First-principles data

rev-vdW-DF2//r2SCAN+rVV10 run on OH-covered a-SiO2 with 4.1 OH sites per nm², reaction O-H* + O-Y(OH)2* → (O)2Y(OH)* + H2O (condensation; following O-H* + YCp3 → O-Y(C5H5)2* + CpH and then O-Y(C5H5)2* + H2O → O-Y(C5H5)(OH)* + CpH and then O-Y(C5H5)(OH)* + H2O → O-Y(OH)2* + CpH; the grafted Y is bonded to two O and one OH of the surface), cell area 1.45 nm² (remark: not checked against measurements; a surface group had already gained or lost an atom, unlike in the equation; may be largely strain; one patch of a glass that a learned potential made; the starting fragment isn't quite the equation's) finished: E_act from the largest minimum-to-saddle rise = 0.17 eV, reverse energy barrier from the product state before desorption = 0.23 eV, largest energy rise from any state to any later state along the reaction coordinate, including product desorption = 0.89 eV
ωB97M-V//r2SCAN+rVV10 run on Ge(100)-(2×1), with one H on each dimer atom, reaction Ge-H* + ZrCp(NMe2)3 → Ge-NMe2* + ZrH(C5H5)(NMe2)2 (ligand's swap with surface hydrogen), 1.28 nm² cell (remark: not checked against measurements; a lower path may exist) finished: E_act, greatest rise from an energy minimum to a first-order saddle point = 1.10 eV, ETS relative to separated reactants = 0.32 eV, Ea,rev (largest minimum-to-saddle rise) = 0.35 eV, overall barrier height, largest energy difference between any state and a later, higher one, counting desorption = 1.43 eV
RPBE//r2SCAN+rVV10 run on Si(100)(2×1) with two F atoms per dimer (one on each Si), etch step (*Si)2(*SiF)SiF + CF2(g) → (*Si)(*SiF)SiF-CF2-*Si (CF2 inserting into the Si-Si back bond), cell area 1.18 nm² (remark: r2SCAN+rVV10 missed its lab check on barriers; a barrierless path may exist; a lower path may exist) finished: intrinsic activation barrier (referenced to the adsorbed reactants) = 0.52 eV, TS energy relative to isolated reactants = 0.70 eV, reverse activation energy = 1.53 eV, overall energy barrier (largest rise from any state to a later one) = 0.70 eV